First-principles data

Within LAK on r2SCAN geometries, an O atom (of a hydroxyl; neighbours Ga at 1.88 Å (which has 4 O), Zn at 2.10 Å (5 O), Zn at 2.23 Å (5 O); H at 0.973 Å; 0.97 Å from the defect) at interstitial H (charge +1; as a hydroxyl; nearest metals Ga at 2.4 Å, Zn at 2.5 Å, Zn at 2.7 Å, Zn at 2.8 Å and Ga at 2.9 Å) in am-InGaZnO4 (remark: such values missed their lab check; a learned potential made the glass; includes a lasting rearrangement of the glass) is found to have a quadrupole coupling C_Q of ¹⁷O of -6.47 MHz and a field-gradient asymmetry η of 0.76.